DFT results

With DFT-LDA, we obtain for Sb replacing Se (next to 3 Pt) in HfPtSe₄ (P3̄m1, No. 164) (x_Sb = 25%) a DOS within ~0.4 eV of EF of 0.443 states/eV per atom.
With PBE+D3(BJ), we obtain for neutral interstitial S in Mo₂S₃Se (P3m1, No. 156) (supercell of 24 atoms) a maximum displacement of a host atom from its unrelaxed position of 1.503 Å.
Calculations on the (001) surface of Ta2NbC3 (Immm) (4.7 Å film) with DFT (PBE) yield a work function φ of 4.25 eV.
With DFT (PBEsol), we obtain for a neutral vacancy on the Zn sublattice in ZnNi₃O₄ (R3̄m, No. 166) (supercell of 32 atoms) an avg. 1NN radial relaxation around the defect (+ outward, − inward) of 0.052 Å and a maximum displacement of a host atom from its unrelaxed position of 0.118 Å.
With RPBE, we obtain for a neutral vacancy on the Sb sublattice (site 1 of 2) in Ga₃AsSb₂ (P3m1, No. 156) (supercell size: 24 atoms, reference: pure elements) (remark: doubtful: it includes the strain energy of another functional's geometry) an E_f of 1.79 eV.
With DFT (PBEsol), we obtain for the (110) surface of SnSSe (I41md) (10.6 Å film) an ionisation energy of 5.79 eV.
With MACE-MPA-0 (machine-learned potential), we obtain for SiGeO₄ (P2₁, No. 4) an atomic volume of 16.5 Å3/atom.
With BLYP, we obtain for the (110) surface of rock-salt ScS (Fm-3m) (10.9 Å film) a work function φ of 2.49 eV.
Measurements on GaN (F-43m) find a band gap of 3.23 eV (β, 300 K, direct). With HSE06 hybrid DFT, we obtain for beta-gallium(III) nitride a computed min. direct gap of 2.790 eV.
With r²SCAN+SOC, we obtain for BaSr2Ca15 (C2/m) a DOS within ~0.4 eV of EF of 1.113 states/eV per atom.
With DFT (PBEsol), we obtain for the (010) surface of Ni2GeSi (Pmc21) (5.6 Å film) a surface energy of 2.20 J/m2.
With HSE06 hybrid DFT, we obtain for Al₃B₅N₈ (Cm, No. 8) a computed largest Eg near the Fermi energy of 4.431 eV and a computed occupied-unoccupied gap of 4.431 eV.